Simulation summary

- SnRh2Cd [Fm-3m]: DFT-r2SCAN (remark: without LO-TO splitting) highest Γ-point phonon frequency 180 1/cm
- Ga3In2PAs4 [R3m]: SG4 ΔH_f -0.2 eV atom⁻¹